Al₂Ga₂Rh₃ (#166) / r2SCAN / length of lattice vector a: 4.186 Å / lattice constant c: 20.32 Å